Calculated properties

[r2SCAN] Gd3Ga5O12 (Ia-3d), Au in an interstitial position (Au_i) (remark: with the framework broken): binding energy of an extra gold atom to the host lattice = -6.46 eV
[r2SCAN] monoclinic ZrO2, Au in an interstitial position (Au_i): binding energy of an extra gold atom to the host lattice = -6.22 eV, ΔV_rel(Au_i) = 13.8 Å3, net spin moment change of the simulation cell after inserting one gold atom = 1 μ_B